Calculated properties

According to RPA@r2SCAN, YCuS$_{2}$ (R$\bar{3}$m, No. 166) has an E$_{f}$ of -1.63 eV/atom.

At the vdW-DF-cx level, Ta$_{2}$NbVN$_{4}$ (P4mm, No. 99) (remark: not the ground state; doubtful: it includes the strain energy of another functional's geometry) shows an E$_{f}$ of -1.18 eV/atom.

At the DFT (LDA) level, SrNiSn$_{3}$ (I4mm, No. 107) shows an E$_{f}$ of -0.52 eV/atom.

At the PET-OMAD-S (machine-learned potential) level, TiNbCuAl$_{3}$ (R3m, No. 160) shows an E$_{f}$ of -0.41 eV/atom.

At the r2SCAN+rVV10 level, WC-type hafnium monosulfide (P$\bar{6}$m2, No. 187) shows an E$_{f}$ of -1.80 eV/atom.

At the r2SCAN+rVV10 level, V3Mn6AlGa2 (Immm) (remark: doubtful: it includes the strain energy of another functional's geometry) shows an E$_{f}$ of -0.36 eV/atom.

According to SCAN+rVV10, HfZrS4 (P2/m) has an E$_{f}$ of -1.84 eV/atom.

According to PET-OMAD-S (machine-learned potential), ordered CdS$_{0.25}$Se$_{0.5}$Te$_{0.25}$ (R3m, No. 160) has an E$_{f}$ of -0.42 eV/atom.